{"compound": "Ca4AsCl5", "space_group": "C2/m", "method": "r2SCAN+rVV10", "electron effective mass m* [m0]": 0.55}